Simulation summary

Q: What does r2SCAN give for Zn_Ga in tetragonal Mg5GaSn [No. 123] (1-in-8 replacement) (remark: doubtful)?
A: The electronic density of states near the Fermi level (within about 0.4 eV) is 0.250 states/eV per atom.

Q: What does r2SCAN+rVV10 give for F_O in PtCoO2 delafossite (1-in-14 replacement)?
A: The electronic density of states near the Fermi level (within about 0.4 eV) is 0.333 states/eV per atom.

Q: What does r2SCAN give for orthorhombic La4SbS3 [No. 47]?
A: The electronic density of states near the Fermi level (within about 0.4 eV) is 0.517 states/eV per atom.

Q: What does PBEsol give for orthorhombic Sr2CrO3 [No. 71]?
A: The electronic density of states near the Fermi level (within about 0.4 eV) is 0.318 states/eV per atom, the spin polarization near the Fermi level is 58.47 % and the maximum site-projected spin moment is 2.466 Bohr magnetons.

Task: estimate the PBEsol result for a neutral Pd vacancy in SrMgPd2Ga [I-4m2] (25-atom cell).
Answer: electronic density of states near the Fermi level (within about 0.4 eV) 0.472 states/eV per atom

Q: What does r2SCAN give for Bi_Sn in monoclinic SnTiNb2S8 [No. 5] (1-in-4 replacement)?
A: The electronic density of states near the Fermi level (within about 0.4 eV) is 0.429 states/eV per atom.

Q: What does vdW-DF-cx give for Zr6MnBi2 [P-62m]?
A: The electronic density of states near the Fermi level (within about 0.4 eV) is 0.972 states/eV per atom, the spin polarization near the Fermi level is -0.03 % and the maximum site-projected spin moment is 0.315 Bohr magnetons.

Task: estimate the r2SCAN result for Cd_Au in orthorhombic CaAuBi [No. 36] (1-in-8 replacement).
Answer: electronic density of states near the Fermi level (within about 0.4 eV) 0.306 states/eV per atom

Task: estimate the PBEsol result for monoclinic Au3SnP7 [No. 11].
Answer: electronic density of states near the Fermi level (within about 0.4 eV) 0.075 states/eV per atom

Q: What does PBEsol give for W6Co3NiAl6 [P-6]?
A: The electronic density of states near the Fermi level (within about 0.4 eV) is 0.747 states/eV per atom and the E_mix (ref. W3Co2Al3 and W3Ni2Al3, both P-62m) is -0.986 meV per atom.

Task: estimate the PBEsol result for tetragonal VW3Cr4 [No. 123].
Answer: electronic density of states near the Fermi level (within about 0.4 eV) 0.569 states/eV per atom

Q: What does SOGGA11 give for Si_Al (site 8 of 15) in orthorhombic Co4Al13 [No. 58] (1-in-78 replacement)?
A: The electronic density of states near the Fermi level (within about 0.4 eV) is 0.317 states/eV per atom.